Simulation summary

short-circuited TiN(111)/wz-Al0.67Sc0.33N(0001)/TiN(111) heterostructure with each electrode terminated by its Ti plane, 8 cation planes thick, ordered alloy with zigzag chains of the rarer cation, rock-salt TiN strained to fit the film, abrupt single-domain model, polarized from bottom to top, with one added H atom in the layer of cation plane 7 from the bottom, one per 55 Å², neutral cell, planes counted from the interface that the polarization points away from
functional: r2SCAN+rVV10
remark: not checked against measurements; the electrode is strained by up to 5.6%
defect-induced band shift in cation layer 7 with respect to the Fermi level: -0.68 eV
defect-induced band shift in cation layer 8 with respect to the Fermi level: -0.31 eV